When a sheet of MnAsSe4 is calculated with r2SCAN, the work function is 5.54 eV. When a (11-20) slab of AuCu₃Sn₂Bi₂ intermetallic (P3m1) (t_film = 6.4 Å) is calculated with EV93 (remark: doubtful), the density of states within about 0.2 eV of the Fermi level is 0.455 states/eV per atom. When a neutral vacant La site (Va_La) in LaIrRhSnP (P4/nmm) (30-atom supercell, elemental reference states) is calculated with OFR2 (remark: doubtful: it includes the strain energy of another functional's geometry), the formation energy is 4.77 eV. We ran PBEsol on As on the W site (As_W) in monoclinic zinc tungsten oxide (substitution level 1/4) and found that its net spin moment of the cell is 1 μB and its largest spin moment on one atom is 0.218 μB. When a neutral Hg vacancy in Mg3Cd2HgTe6 (P3m1) (48-atom cell, from the pure elements) is calculated with r2SCAN, the formation energy is 2.08 eV. We ran PET-OMat-S+D3(BJ) (machine-learned potential) on In₂Al₃As₄Sb (Imm2) and found that its formation energy is -0.23 eV/atom. We ran SevenNet-0 (machine-learned potential) on Sr₂SbBr (I4₁/amd) and found that its formation energy is -1.50 eV/atom. When a (001) film of Y5Ir2 (about 7 Å thick, with Co for the outermost Ir) is calculated with PBEsol, the work function is 3.16 eV. When Bi on the Ru site (Bi_Ru) (site 1 of 2) in Ba₄Ru₃O₁₀ (barium ruthenium oxide) (Cmce) (substitution level 1/6) is calculated with HSE06, the density of states within about 0.4 eV of the Fermi level is 0.049 states/eV per atom, the spin polarisation near the Fermi level is -86.00 %, the net spin moment of the cell is 9 μB and the largest spin moment on one atom is 1.588 μB. We ran PBEsol on Hf on the Zr site (Hf_Zr) in YZr₃N₄ (yttrium zirconium nitride) (Pm-3m) (substitution level 1/12) and found that its substitution energy is 0.09 eV. When ordered In₀.₂₅Al₀.₇₅N (P2₁) is calculated with HSE06, the calculated widest gap near the Fermi level is 3.808 eV and the calculated gap between filled and empty levels is 3.808 eV. We ran PET-MAD-S 1.6 (machine-learned potential) on a (010) slab of Ra₂PdO₃ (radium palladium oxide) (Immm) (t_film = 8.2 Å) and found that its surface energy is 1.00 J/m2.